First-principles data

Within DFT-PBEsol, an N vacancy in a stack of amorphous HfO2 between TaN(001) electrodes with 4.8 more O per nm² (4.4 Å inside the electrode from interface 1, at a site bonded to 6 Ta, 8.0×10¹³ per cm²) (remark: one site in one model; not checked against measurements) is found to have a formation energy at the electrode's Fermi level (against N2 molecules) of 1.19 eV.
Within rev-vdW-DF2//r2SCAN+rVV10, the removal of one surface atom as SiBr(g) on initially unpassivated, dimerized silicon (100) in the buckled p(2×2) structure, after adsorbing 5.1 bromine atoms per nm² (1.18 nm² cell) (remark: not checked against measurements; an upper bound) is found to have a removal energy (at the easiest site found, with any ligands taken from the surface) of 5.61 eV.
Within DFT (r2SCAN), an In atom (bonded to 5 O; 3.64 Å from the defect) at interstitial H (charge -1; as H on metal; nearest metals In at 1.8 Å, Zn at 2.3 Å, In at 2.8 Å, Zn at 3.0 Å and Zn at 3.1 Å) in amorphous 4:2:3 indium-gallium-zinc oxide (remark: such values missed their lab check, which had only other elements; a learned potential made the glass; usually not the lowest form at this charge) is found to have a quadrupole coupling C_Q of ¹¹⁵In of 308 MHz and a field-gradient asymmetry η of 0.71.
Within r2SCAN+rVV10, a surface N atom (bonded to H and 3 Al; 1.6 Å below the surface's top heavy atom; one of 6 alike) of AlN(10-10), with one F on each top Al and one H on each top N is found to have a bond length N-H of 1.03 Å, a shortest bond length N-Al of 1.88 Å and a longest bond length N-Al of 1.89 Å.
wurtzite GaN co-doped with Zn (8.33% of cation sites) and Ta (4.17% of cation sites) (stress-free, one quasi-random Ga42Zn4Ta2N48 cell) was studied in DFT (LDA) (remark: not checked against measurements), where its longitudinal sound speed along c at open circuit equals 7.66 km/s.
a free-standing (101) film of 6 cation layers cut from tetragonal (P42/nmc) HfO2 (indexed on a 3.6 × 3.6 × 5.2 Å cell, 1×2 cell, bare, doped with 2 Y for Hf and 1 O vacancy per 89 Å² cell, dopants in the middle layers) was studied in one-shot HSE06 on r2SCAN+rVV10 orbitals and geometries (remark: not checked against measurements; the doped film is only metastable; the k-mesh can miss a band edge), where its ionisation energy (face with the higher vacuum level) equals 7.80 eV, its ionisation energy (face with the lower vacuum level) equals 7.60 eV, its electron affinity (face with the higher vacuum level) equals 2.03 eV, its electron affinity (face with the lower vacuum level) equals 1.83 eV and its computed band gap (counting any surface states) equals 5.77 eV.
Within DFT (r2SCAN), V(Y) in orthorhombic yttrium monosilicide (YSi) [Cmcm] (remark: not checked against measurements) is found to have a migration volume (along c) of 5.3 Å³, a Vineyard attempt frequency (along c) of 16 THz and a magnitude of the saddle's imaginary frequency (along c) of 2.7 THz.
Ir cluster with 5 atoms on Rh(111) (unreacted with the surface) was studied in RPBE (remark: the same calculation in r2SCAN+rVV10 missed its lab check), where its energy of the heaped or upright form less the flat-lying form equals 0.45 eV.
substitutional W at the Nb site 0.7 Å below the Si-terminated NbSi2(10-12) surface was studied in rev-vdW-DF2 (remark: this method missed its lab check on pure metals), where its substitution energy (W taken from solid W, Nb returned to solid Nb) equals 0.60 eV and its segregation energy (from the like site 4.1 Å deep, negative if this site is favored) equals -0.15 eV.
Within DFT (r2SCAN), an unsupported (110) film with a thickness of 4.01 nm, made of cubic molybdenum (Mo) [Im-3m] (18 atomic layers, 300 K, current along [1-1-1], by projection on atomic spheres) is found to have a share of the ballistic conductance (layer 7 from the top) of 5.2 %, a share of the ballistic conductance (layer 8 from the top) of 5.3 % and a share of the ballistic conductance (layer 9 from the top) of 5.3 %.
Within PBEsol (partly with r2SCAN force constants) + T-matrix and Boltzmann transport, H(i) in corundum (alumina) (charge -1, no free-carrier scattering, 1e20 defects/cm³) (remark: the same calculation in r2SCAN missed its lab check on dopants that give free carriers; the defect's scattering is probably a little low) is found to have a mean phonon-defect scattering rate from the force-constant change alone (2 THz) of 0.69 ns⁻¹, a mean phonon-defect scattering rate from the force-constant change alone (3 THz) of 3.6 ns⁻¹, a mean phonon-defect scattering rate from the force-constant change alone (4 THz) of 12 ns⁻¹, a mean phonon-defect scattering rate from the force-constant change alone (6 THz) of 95 ns⁻¹, a mean phonon-defect scattering rate from the force-constant change alone (8 THz) of 120 ns⁻¹ and a mean phonon-defect scattering rate from the force-constant change alone (12 THz) of 140 ns⁻¹.
Hf0.5Zr0.5O2 in the antipolar Pbca structure, dual-substituted on the cation sublattice with 3.12% In and 3.12% Ta (stress-free, one quasi-random Hf15Zr15InTaO64 cell) was studied in r2SCAN+rVV10, where its volume per cation site equals 33.22 Å³.
Within ωB97M-V//ωB97X-D3(BJ), the dissociative attachment process e + BCl3(AsH3) → Cl + BCl2(AsH3)⁻ in the gas phase (remark: not checked against measurements) is found to have a thermochemical threshold energy at 0 K of 3.43 eV.
An O atom (bonded to 1 In, 1 Ga and 1 Zn; 3.68 Å from the defect) at interstitial H (charge -1; as a hydroxyl; nearest metals Zn at 2.4 Å, Zn at 2.6 Å, In at 2.8 Å, Zn at 3.2 Å and In at 3.3 Å) in reduced-density amorphous InGaZnO4 (ρ = 5.53 g cm⁻³) was studied in DFT (r2SCAN) (remark: not checked against measurements; a learned potential made the glass; metals trap two of the electrons, and in HSE06 such forms are almost never as stable as charge +1; without the cell's charged background, about 0.2 eV higher per unit of positive charge; with the core hole its sign may differ), where its initial-state O 1s binding-energy shift (relative to its element's mean in the defect-free film) equals -0.30 eV and its initial-state O 1s binding-energy shift (relative to the same atom without the defect) equals -0.09 eV.
Within detailed balance with unit sticking on RPBE//rev-vdW-DF2, MoBr4 surface species on an MoSi2(112) slab (tetragonal, Si-terminated) (remark: the same calculation in rev-vdW-DF2 missed its lab check on binding energies) is found to have a log10 of the desorption rate constant in s⁻¹ (200 °C) of 4.2, a log10 of the desorption rate constant in s⁻¹ (300 °C) of 6.6 and a log10 of the desorption rate constant in s⁻¹ (400 °C) of 8.2.
Within HSE06 on r2SCAN geometries, an In atom (bonded to 5 O and 1 H; to 5 O without the defect; 1.97 Å from the defect) at interstitial H (charge -1; as H on metal; nearest metals In at 1.9 Å, In at 2.0 Å, Ga at 3.0 Å, In at 3.1 Å and In at 3.4 Å) in a-In-Ga-O (cation ratio In:Ga = 3:1) (remark: such values missed their lab check, which had only other elements; a learned potential made the glass; usually not the lowest form at this charge; includes a lasting rearrangement of the glass) is found to have a quadrupole coupling C_Q of ¹¹⁵In of 376 MHz.